DFT results

1. Si<sub>3</sub>Ge<sub>2</sub>Sn (space group P3m1), biaxially strained by +3.6% in the (0001) plane, cell otherwise fixed: PBEsol (remark: without LO-TO splitting) maximum zone-center phonon frequency (no LO-TO splitting) 396 cm⁻¹
2. Cd3Se2Te (space group P3m1): r2SCAN (remark: without LO-TO splitting) maximum zone-center phonon frequency (no LO-TO splitting) 189 cm⁻¹